Calculated properties

## wurtzite AlN (P6_3mc), (Ca(Al) + Zr(Al)) complex, charge -1, spin 1/2, about Cs symmetry, nucleus: N with 2 Al at 1.81 Å, 1 Zr at 2.09 Å and 1 Ca at 2.21 Å, 2.09 Å from the atom with the most spin
HSE06 results
principal ¹⁴N hyperfine value (smallest in size): 2.61 MHz
principal ¹⁴N hyperfine value (middle in size): -2.65 MHz
principal ¹⁴N hyperfine value (largest in size): -2.81 MHz
core-polarization part of the isotropic ¹⁴N hyperfine coupling: -1.07 MHz